Calculated properties

GGA-PBE gives rhombohedral IrMgAs2 in R3m a crystal density of 6.351 g/cm³, a mean nearest-neighbor separation of 2.425 Å, a unit cell dimension a of 4.065 Å, a c of 20.09 Å and an average distance from the Ir site to its 4 nearest neighbors of 2.394 Å.
PBE+D3(BJ) gives trigonal HfSSe in P3m1 a crystal density of 7.010 g/cm³, a mean nearest-neighbor separation of 2.579 Å, a unit cell dimension a of 3.656 Å, a c of 5.925 Å and an average distance from the Hf site to its 6 nearest neighbors of 2.601 Å.
GGA-PBE predicts that rhombohedral Fe4HgCaO8 in R3m has a crystal density of 5.862 g/cm³, a mean nearest-neighbor separation of 1.989 Å, a unit cell dimension a of 6.007 Å, a c of 16.10 Å and an average distance from the Hg site to its 4 nearest neighbors of 2.211 Å.
GGA-PBEsol predicts that orthorhombic ordered CsCaCl2.5Br0.5 in Cmmm has a crystal density of 3.172 g/cm³, a mean nearest-neighbor separation of 2.907 Å, a unit cell dimension a of 10.70 Å, a b of 11.03 Å, a c of 5.350 Å and an average distance from the Ca site to its 6 nearest neighbors of 2.703 Å.